La4Pd2Ag5 (space group P2/m), (100) surface, 7.4 Å film | r2SCAN+SOC | work function: 3.71 eV